PW91 gives a two-dimensional crystal of Ge4P2BrCl (remark: doubtful) an EA of 4.20 eV.